Computed values

* Hf₂Ta₃Pt (R3̄m), on the lattice of Hf2V3Pt: WC electronic density of states near the Fermi level (within about 0.2 eV) 0.603 states/eV per atom
* Cs₂BaCaZnSe₄ (Cm), +1% biaxial strain in the (010) plane: r²SCAN (remark: without LO-TO splitting) highest-frequency Γ mode without LO–TO splitting 260 cm^-1
* Nb₂Os (P3̄m1): DFT-LDA calculated bandgap energy 0.00 eV
* YNi₄Al (Cmmm): HSE electronic density of states near the Fermi level (within about 0.2 eV) 0.329 states/eV per atom, Hill shear modulus 66.50 GPa, Hill Young's modulus EH 172.9 GPa, νH 0.300, aggregate compressional wave velocity VP 5.761 km s⁻¹, polycrystalline shear wave velocity 3.080 km s⁻¹
* Sc₂TiGeC (P4/mmm): MACE-MPA-0 (machine-learned potential) lowest Γ-point phonon frequency excluding acoustic modes (imaginary reported as negative) 72.26 cm^-1
* Na₂InSbIBr₅ (P1): r²SCAN direction-averaged hole mass mh (harmonic mean) 0.532 m_e, highest zone-center phonon frequency of the computed cell 166.5 cm^-1, E_mix (ref. Na₂InSbI₆ and Na₂InSbBr₆, both R3) 5.858 meV per atom
* ordered Ta₂Si₀.₇₅Ge₀.₂₅ (P422): HSE calculated bandgap energy 0.00 eV
* Sr2HfAlO6 (Fm-3m): rMS-RPBEl enthalpy of formation -2.85 eV atom⁻¹
* CaWSe₄ (I4₁/a): HLE17 calculated direct band gap 0.709 eV
* TaReSi (P-62m): DFT-LDA enthalpy of formation -0.50 eV atom⁻¹
* Sm6IrO12 (R-3): mBEEF (remark: doubtful) magnetization M 1.42 Bohr magnetons per atom
* Eu₂Ag₂Al (Immm): HISS calculated bandgap energy 0.00 eV